1. Si: the Si(001) surface with 1 Ge, 4 O and 1 H added, and 1 Si removed, structure b84cb2: PBEsol energy change from the start -0.32 eV